## HfO2 (Pca21), Mg on Hf's site next to Mg on Hf's site
r2SCAN results
remark: the host may rearrange around Mg_Hf(0)
association energy (isolated defects minus complex) for Mg_Hf′′ + Mg_Hf^× → (Mg_Hf–Mg_Hf)′′: 1.05 eV